Si(100)-(2×1) with two H atoms per dimer, one at each end, Hf atom (in Cl3Hf; bonded to 3 Cl, and to Si of the surface) of the adsorbed product of the step Si-H* + HfCl4 → Si-HfCl3* + HCl, coverage 0.85 per nm² / r²SCAN on r²SCAN+rVV10 geometries (remark: the product may have lower forms) / Hf Bader charge (ground state): 2.09 e
hydrogen interstitial (H_i) in a-In-Ga-Zn-O with In:Ga:Zn = 2:1:2, charge -1, as a hydroxyl whose O is bonded to Zn at 1.92 Å, In at 2.45 Å, In at 2.60 Å, with the next O 1.73 Å from H / DFT (r2SCAN) (remark: a learned potential made the glass; this method's wavenumbers just missed their lab check) / harmonic vibrational frequency of the O-H stretch: 3182 cm-1 / O-H bond length: 0.992 Å / Bader atomic charge of H: 0.62 e
ordered Hf₀.₅Zr₀.₅O₂ [#4], interstitial fluorine, an ordered alloy / DFT (r2SCAN) (remark: the guest may have taken a host atom's site) / Bader charge on F for defect charge state q = +3: -0.81 e / Bader charge on F for defect charge state q = +2: -0.81 e / Bader charge on F for defect charge state q = +1: -0.81 e
cubic Y₂O₃, nitrogen-on-oxygen substitution, charge +3, spin 1, about C1 symmetry, nucleus: O with 4 Y at 2.24 to 2.35 Å, 2.94 Å from the atom with the most spin / DD-PBE0 on HSE06 geometries (remark: this charge is never the stable one) / isotropic ¹⁷O hyperfine constant A_iso: -1.02 MHz / axial component of the ¹⁷O hyperfine tensor, (A∥ − A_iso)/2: -1.26 MHz / ¹⁷O NQCC: -0.81 MHz / Voronoi spin population of the atom: 0.011 electrons
4H-SiC, arsenic-on-silicon substitution paired with interstitial oxygen, 4H polytype, charge 0, spin 1/2, on the quasi-cubic site of Si, about C1 symmetry, nucleus: Si with 4 C at 1.88 to 1.89 Å, 2.73 Å from the atom with the most spin / DD-PBE0 on HSE06 geometries (remark: this charge is never the stable one; probably depends on the cell's size) / Voronoi spin population of the atom: 0.052 electrons
α-cristobalite SiO2(101) with 4.9 single silanols per nm², Hf atom (in C4H11HfO3; bonded to 3 O, and to 2 O of the surface) of the adsorbed product of the step O-Hf(OEt)3* + H2O → O-Hf(OH)(OEt)2* + EtOH (earlier: Hf(OEt)4 monomer binds at O-H and loses OEt as EtOH), coverage 0.61 per nm² / HSE06 ΔSCF on r²SCAN+rVV10 geometries (remark: its lab check passed, but had no case like this; its calibration, in a metal, may not carry over; the product may have lower forms; less sure for a transition metal in a compound) / Hf 4f7/2 BE (vs. E_vac of the adsorbate-free surface, one-point calibration to experiment): 22.29 eV
CaGaGe [P63/mmc], r2SCAN structure / DFT (r2SCAN) / ρ₀λ product along a (constant mean free path approximation): 65.6 ×10⁻¹⁶ Ω m² / ρ₀λ product along c (constant mean free path approximation): 27.1 ×10⁻¹⁶ Ω m² / ratio λ/⟨σ⟩ of mean free path to direction-averaged conductivity (constant λ): 44.5 ×10⁻¹⁶ Ω m²
amorphous In-Ga-Zn-O (In:Ga:Zn = 1:1:4), Ga atom (neighbours O at 1.87, 1.92, 1.94, 1.95 and 2.02 Å; nearest metal Zn at 2.99 Å; 2.47 Å from the defect) at interstitial H (charge +1; as a hydroxyl; nearest metals Ga at 2.5 Å, Zn at 2.5 Å, Zn at 2.6 Å, Zn at 2.7 Å and In at 2.8 Å) / HSE06 on r²SCAN geometries (remark: such values missed their lab check; a learned potential made the glass; the sign means little, as η is near 1) / ⁷¹Ga C_Q: 23.7 MHz / electric-field-gradient (EFG) asymmetry η: 0.97
hydrogenated amorphous silicon, with 10% H (modelled as H12Si108), reaction Si-Si + H2 → Si-H + H-Si of one molecule with one Si-Si bond, at the bond with the lowest transition state found / r²SCAN on r²SCAN+rVV10 geometries (remark: barely checked against measurements; a learned potential made the glass; probably about 0.2 eV too low, to judge by coupled cluster on molecules) / ΔE‡ relative to the molecule's lowest minimum beside the bond: 0.63 eV
vitreous Hf₂Si₂O₅N₂, reaction Hf-N + NH3 → Hf-NH2 + H-N of one molecule with one Hf-N bond, at one 2 Å bond picked as typical, with the attacked Hf bonded to 5 O and 1 N, and the leaving N to 2 Si and 1 Hf at angles of 100° and 139° to the bond / PBE0-D3(BJ) on r²SCAN+rVV10 geometries (remark: a learned potential made the glass; the attacked bond doesn't fully break) / calculated Γ-point band gap of the product supercell: 5.24 eV
amorphous Ga-Zn-O with Ga:Zn = 1:2, Ga atom (bonded to 3 O and 1 H; to 4 O without the defect; 1.76 Å from the defect) at an O vacancy holding two H (charge +2; as one H on metal and a hydroxyl; the missing O was bonded to 2 Ga and 1 Zn; nearest metals Ga at 1.8 Å, Ga at 1.9 Å, Zn at 2.3 Å, Zn at 2.7 Å and Zn at 3.6 Å) / DFT (r2SCAN) (remark: not checked against measurements; a learned potential made the glass; without the cell's charged background, about 0.2 eV higher per unit of positive charge; with the core hole its sign may differ) / Ga 1s BE shift (initial state only) vs. mean Ga BE of the defect-free film: 0.95 eV / defect-induced initial-state shift in the Ga 1s binding energy of the same atom: 0.76 eV
amorphous Al2O3 with 7.2 OH per nm², dicarbonyl(methylcyclopentadienyl)(nitrosyl)molybdenum adsorbed on a full inhibitor layer of aniline (bound by aniline + OH* → C6H6N* + H2O; 4.5 per nm²), less one molecule per cell,, 1.11 nm² cell / r²SCAN+rVV10 (remark: not checked against measurements; one patch of a glass that a learned potential made; the slab has a lower form) / molecular adsorption energy, E(surface + molecule) − E(surface) − E(molecule): -0.64 eV
aqueous [NiF3(OH)(H2O)2]²⁻, distorted octahedral, triplet / B3LYP-D4/C-PCM with no outer waters (remark: a species may have a lower form) / bond length r(O-H) at the H bearing the most positive charge: 0.969 Å / vibrational zero-point energy: 169.9 kJ/mol / ligancy of Ni: 6
NiHg₄ [#229], r2SCAN structure / r²SCAN + spin-orbit coupling / ρ₀λ product (constant mean free path approximation): 26.3 ×10⁻¹⁶ Ω m²
monoclinic HfO₂(001) film with Ti₃AlC(001) top and bottom electrodes, O atom (bonded to 1 Al at 1.87 Å and 2 Hf at 2.02 to 2.21 Å; 1.7 Å into the monoclinic HfO2(001) from the electrode's outer plane) in a stack / LAK ΔSCF on r²SCAN geometries (remark: atoms' shifts narrowly missed their lab check; one small model of the interface; the stack's own moments are left out; the shift's zero is unsure by a few tenths of an eV) / O 1s XPS chemical shift referenced to the average binding energy of sites 3 to 5.5 Å from the metal in monoclinic HfO₂(001): -0.78 eV
the first intermediate in the aqueous cleavage of the Si-Si bond of SiH3-SiH3 (a cluster model of silicon) by HO2⁻ (keeping its O-O bond), 3 further explicit waters, etchant at 1 mol/L, associative path; at this point: adduct / ωB97M-V/SMD//B3LYP-D4 / Si–Si(leaving group) Wiberg bond index: 0.97 / IAO charge on the central Si atom: 0.52 e / partial charge on the leaving silicon from intrinsic atomic orbital analysis: 0.33 e / WBI of the newly formed Si–O bond: 0.31
extra O atom at an interstitial site near the amorphous Al₂O₃/amorphous InGa₃Zn₂O₈ interface, 1.2 Å into the amorphous Al2O3 from interface 2, bonded to 1 Ga + 1 O + 1 Zn at charge +2, bonded to 2 Al + 1 Zn at charge -2 / HISS (remark: one site in one model; includes a wider rearrangement of the stack; not converged with the cell's size; the same calculation in HSE06 missed its lab check) / effective electron correlation energy, U_eff, of the defect in charge state -1: -1.14 eV
a-InGaZnO₄ (cooling rate 270 K/ps), O atom (bonded to 1 In and 2 Ga; 3.22 Å from the defect) at an O vacancy holding two H (charge 0; as two H on metals; the missing O was bonded to 3 Zn; nearest metals Zn at 1.6 Å, Zn at 2.1 Å, Zn at 2.3 Å, Zn at 3.1 Å and In at 3.7 Å) / DFT (r2SCAN) (remark: such values missed their lab check; a learned potential made the glass) / nuclear quadrupole coupling constant C_Q of ¹⁷O: 5.02 MHz / electric-field-gradient (EFG) asymmetry η: 0.56
the gas-phase dissociation SiCl2(SMe2)⁻ (in loosely held pieces) → SiCl(SMe2)⁻ + Cl / ωB97M-V//ωB97X-D3(BJ) (remark: not checked against measurements; a ground state's spin is unsure) / ΔE of dissociation at 0 K: 4.44 eV
tetragonal rutile SnO₂, titanium-on-tin substitution, charge +1, spin 1/2, about C2v symmetry, nucleus: Sn with 6 O at 2.05 to 2.09 Å, 4.83 Å from the atom with the most spin, mean of 4 alike / PBEsol on HSE06 geometries / Voronoi spin population of the atom: -0.001 electrons
the gas-phase dissociative electron attachment e⁻ + Zr(vinyl)Cl3 → ZrCl3⁻ + C2H3 / r²SCAN-D4//ωB97X-D3(BJ) (remark: not checked against measurements; a ground state's spin is unsure) / thermochemical threshold at 0 K: 1.94 eV
amorphous In-Ga-Zn oxide (In:Ga:Zn = 2:3:1), In atom (neighbours O at 2.05, 2.09, 2.13, 2.18 and 2.39 Å; nearest metal Ga at 3.14 Å; 2.39 Å from the defect) at an O vacancy (charge +1; the missing O was bonded to 2 In, 1 Ga and 1 Zn; nearest metals In at 1.9 Å, Zn at 2.2 Å, In at 2.4 Å, Ga at 2.6 Å and Ga at 3.7 Å) / DFT (r2SCAN) (remark: a learned potential made the glass; it may ionize in a larger cell; this form is never the stable one in HSE06) / s-like net spin within the atom's PAW radius: 0.003 electrons / p component of the local spin magnetization in the PAW sphere: 0.000 electrons / n_d↑ − n_d↓ in the atom's PAW sphere: 0.000 electrons
amorphous In-Ga-Zn-O (In:Ga:Zn = 5:1:3), O atom (bonded to 3 In and 1 Zn at 1.93 to 2.28 Å) (the lower in coupling of 2 such), defect-free, quenched sample 1 / HSE06 on r²SCAN geometries (remark: such values missed their lab check; a learned potential made the glass) / nuclear quadrupole coupling constant C_Q of ¹⁷O: 1.33 MHz
zinc-blende InP, tantalum-on-indium substitution, neutral, 2 unpaired electrons, 1e20 defects/cm³ / HSE06 (partly with r²SCAN force constants) + T-matrix and Boltzmann transport (remark: the same calculation in r2SCAN missed its lab check; leaves out scattering by the defect's spin or reorientation; from a small supercell, whose images affect the defect strongly) / lattice thermal conductivity κ_L at 200 K: 64.3 W/(m·K) / lattice thermal conductivity κ_L at 400 K: 33.9 W/(m·K) / lattice thermal conductivity κ_L at 600 K: 22.0 W/(m·K)